AlB2-type hafnium diboride (under 16 GPa) was studied in PBEsol, where its bulk resistivity × MFP, c direction equals 22.63 10⁻¹⁶ Ω m².
Within PBEsol, HfTi₂CN₂ [P3m1, No. 156] (with the lattice vectors of HfZr₂CN₂) is found to have a bulk resistivity × MFP, c direction of 15.73 10⁻¹⁶ Ω m².
CoNi2Al2 [I4/mmm] was studied in PBE, where its bulk resistivity × MFP, c direction equals 13.30 10⁻¹⁶ Ω m².
Ti₂Ag [I4/mmm, No. 139] (with the lattice vectors of Zr₂Ag) was studied in PBEsol, where its bulk resistivity × MFP, c direction equals 14.91 10⁻¹⁶ Ω m².
TaWS₃Se [P3m1, No. 156] was studied in PBE+D3(BJ), where its bulk resistivity × MFP, c direction equals 137.5 10⁻¹⁶ Ω m².
Within PBE, Mo2Ga [P63/mmc] is found to have a bulk resistivity × MFP, c direction of 14.23 10⁻¹⁶ Ω m².
Within PBEsol, Ru₂Pt [P6₃/mmc, No. 194] (with the lattice vectors of Ru₂Ni) is found to have a bulk resistivity × MFP, c direction of 4.800 10⁻¹⁶ Ω m².
Within PBEsol, Ti₂NbRu₃ [P4/mmm, No. 123] is found to have a bulk resistivity × MFP, c direction of 25.13 10⁻¹⁶ Ω m².